DFT results

crystal; space group; system; functional; remark; result
Cl/Si(100)-(2×1) (1 ML, one Cl per dimer atom); -; "Hf atom (in F4Hf; bonded to 4 F, and to Cl of the surface) of reacted HfF4 (turned into ClF4Hf (with Cl from the slab, on Si)), at a coverage of 0.85/nm²"; r²SCAN on r²SCAN+rVV10 geometries; "other products may be lower; less sure, as electrons probably drifted into a level that the hole pulls down"; "Bader charge of Hf with the core hole (hole charge included) 2.81 e; screening electrons gained by the adsorbate with the core hole (Bader count, which overstates charge transfer) 0.42"
monoclinic hafnium dioxide; -; (Vac_Hf + Hᵢ) complex, charge state -3; r²SCAN; -; "Hf Bader charge averaged over 2 atoms located 3.0 Å from the center of the defect 2.63 e; Bader atomic charge at a single O site (distance to defect centre: 3.0 Å) -1.27 e; O QTAIM charge (single atom, 3.3 Å from the defect centre, lower-valued of 2 site types there) -1.36 e; Bader charge on a single O atom at 3.3 Å from the defect centre, the higher of 2 distinct values there -1.30 e; Bader atomic charge at a single Hf site (distance to defect centre: 3.3 Å) 2.63 e; Hf Bader charge averaged over 2 atoms located 3.5 Å from the center of the defect 2.63 e"
Hf substituting for W in amorphous WN; -; site-averaged; r²SCAN; a learned potential made the glass; "q_Bader(Hf) 2.04 e; Bader volume of Hf 11.6 Å³; magnetic moment of the hafnium atom, m(Hf) 0.0 μB; nearest-neighbor distance of Hf 2.10 angstrom"
monoclinic IGZO; P2/m, no. 10; Hf_In, Ga and Zn ordered in rows, charge +1, on the In site with 6 O at 2.17 to 2.23 Å, atom: Hf with 7 O at 2.07 to 2.33 Å, part of the defect; r²SCAN; -; net Bader charge on Hf in the ground state 2.66 e
pristine W(110); -; Hf atom (bonded to 4 O, and to W of the surface) of intact adsorbed Hf(OMe)4, at a coverage of 0.88/nm²; r²SCAN on r²SCAN+rVV10 geometries; -; "net Bader charge of the hafnium atom in the ground state 2.14 e; Bader charge of Hf with the core hole (hole charge included) 1.81 e; screening electrons gained by the adsorbate with the core hole (Bader count, which overstates charge transfer) 1.17"
bare alpha-Al₂O₃ (0001); -; "Hf atom (in C9H24HfN3; bonded to 3 N, and to 3 O of the surface) of the adsorbed product of the step Hf(NEtMe)4 → Hf(NEtMe)3* + NEtMe*, at a coverage of 0.73/nm²"; r²SCAN on r²SCAN+rVV10 geometries; "the product may have lower forms; less sure, as electrons probably drifted into a level that the hole pulls down"; "Bader charge of Hf with the core hole (hole charge included) 2.53 e; screening electrons gained by the adsorbate with the core hole (Bader count, which overstates charge transfer) 0.35"
silanol-terminated SiO₂ (α-cristobalite, (101) face) with 4.9 single ≡Si–OH sites per nm²; -; "Hf atom (in C3H11HfO6Ti; bonded to 4 O, and to 2 O of the surface) of the adsorbed product of the step Hf-O-H* + Ti(OMe)4 → Hf-O-Ti(OMe)3* + MeOH (earlier: HfCl4 binds at O-H and loses Cl as HCl, then H2O replaces the grafted group's Cl with OH, releasing HCl (three times)), at a coverage of 0.61/nm²"; r²SCAN on r²SCAN+rVV10 geometries; the product may have lower forms; "net Bader charge of the hafnium atom in the ground state 2.65 e; Bader charge of Hf with the core hole (hole charge included) 2.82 e; screening electrons gained by the adsorbate with the core hole (Bader count, which overstates charge transfer) 0.27"
lone hafnium adatom on suspended monolayer 1H-WS₂ with a tungsten monovacancy; -; adatom at its binding site; r²SCAN+rVV10; -; "q_Bader(Hf) 1.97 e; Hirshfeld atomic spin moment, Hf 0.00 μB; total spin magnetic moment 0 μB; minimum Hf–S distance 2.49 angstrom; minimum Hf–W distance 3.20 angstrom"
1 ML H(fcc)/Ru(0001); -; Hf atom (bonded to 4 N, and to 2 Ru of the surface) of intact adsorbed Hf(NMe2)4, at a coverage of 0.99/nm²; r²SCAN on r²SCAN+rVV10 geometries; "partly dissociated, with a bond stretched by over 18%; a bond of the surface opens"; "net Bader charge of the hafnium atom in the ground state 2.27 e; Bader charge of Hf with the core hole (hole charge included) 2.08 e; screening electrons gained by the adsorbate with the core hole (Bader count, which overstates charge transfer) 0.89"
monoclinic HZO; Pc, no. 7; F_O, polar orthorhombic phase, Hf and Zr in alternate (001) planes, charge +1, on the O site with 2 Hf at 2.04 to 2.13 Å and 1 Zr at 2.17 Å, atom: Hf with 6 O at 2.09 to 2.21 Å and 1 F at 2.14 Å, 2.1 Å from the defect; r²SCAN; -; "net Bader charge on Hf in the ground state 2.67 e; change in Hf Bader charge relative to the perfect crystal 0.01 e"
hydroxylated anatase TiO₂ (001) facet with 4.7 singly coordinated OH groups per nm²; -; "Hf atom (in Cl3Hf; bonded to 3 Cl, and to 2 O of the surface) of the adsorbed product of the step O-H* + HfCl4 → O-HfCl3* + HCl, at a coverage of 0.78/nm²"; r²SCAN on r²SCAN+rVV10 geometries; "the real surface's full reconstruction is left out; the product may have lower forms"; "net Bader charge of the hafnium atom in the ground state 2.47 e; Bader charge of Hf with the core hole (hole charge included) 2.53 e; screening electrons gained by the adsorbate with the core hole (Bader count, which overstates charge transfer) 0.34"
HfO₂ (amorphous) contacted on both sides by TaN(001); -; "Hf atom (bonded to 7 O at 1.98 to 2.62 Å; 3.5 Å into the amorphous HfO2 from the electrode's outer plane) in a stack"; r²SCAN; one small model of the interface; "ground-state net Bader charge on the hafnium atom 2.71 e; change in the atom's electron count on creating its core hole, for bands within about 1 eV of the Fermi level 0.60"
Pt(111)/a-HfO₂/Pt(111); -; "Hf atom (bonded to 6 O at 2.05 to 2.44 Å and 2 Pt at 2.99 to 3.43 Å; 3.0 Å into the amorphous HfO2 from the electrode's outer plane) in a stack"; r²SCAN; "one small model of the interface; the stack has a lower, rebuilt form"; "ground-state net Bader charge on the hafnium atom 2.62 e; change in the atom's electron count on creating its core hole, for bands within about 1 eV of the Fermi level 0.12"
amorphous HfO₂ film with TiN(001) top and bottom electrodes and 5.2 × 10¹⁴ cm⁻² of extra oxygen; -; "Hf atom (bonded to 5 O at 1.88 to 2.15 Å; bonded to the added O; 3.4 Å into the amorphous HfO2 from the electrode's outer plane) at interstitial O (4.3 Å into the amorphous HfO2 from the electrode's outer plane) in a stack"; r²SCAN; "one small model of the interface; the stack has a lower, rebuilt form; includes a wider rearrangement of the stack; atoms move off their sites"; "ground-state net Bader charge on the hafnium atom 2.66 e; change in the atom's electron count on creating its core hole, for bands within about 1 eV of the Fermi level 0.04"
Hf single atom on pristine GaSe monolayer, free-standing; -; adatom at its binding site; r²SCAN+rVV10; -; "q_Bader(Hf) 0.94 e; Hirshfeld atomic spin moment, Hf 2.13 μB; total spin magnetic moment 2 μB; minimum Hf–Se distance 2.61 angstrom"
individual Hf atom on a free-standing 1H-MoS₂ membrane with a defect cut from its upper face by removing one Mo and three S atoms bonded to it; -; at its adsorption site for approach from above; r²SCAN+rVV10; -; "q_Bader(Hf) 1.67 e; Hirshfeld atomic spin moment, Hf 0.27 μB; total spin magnetic moment 2 μB; minimum Hf–S distance 2.41 angstrom; minimum Hf–Mo distance 3.02 angstrom"
orthorhombic Hf₀.₅Zr₀.₅O₂ sandwiched between W(001) electrodes with 6.0 additional O atoms/nm²; -; "Hf atom (bonded to 6 O at 2.01 to 2.15 Å; 3.1 Å into the orthorhombic Hf0.5Zr0.5O2 from the electrode's outer plane that the polarization points away from) in a stack"; r²SCAN; "one small model of the interface; the stack has a lower, rebuilt form"; "ground-state net Bader charge on the hafnium atom 2.70 e; change in the atom's electron count on creating its core hole, for bands within about 1 eV of the Fermi level 0.33"